First-principles data

orthorhombic MgSiN2 (Pna21), Rh on the Mg site (Rh(Mg)), 1 out of 8; DFT-r2SCAN; ΔE_sub 5.02 eV
ordered CdS0.625Te0.375 (Cm), N on the S site (N(S)) (site 5 of 5), 1 out of 10; PET-OMat-S (machine-learned potential); ΔE_sub 3.29 eV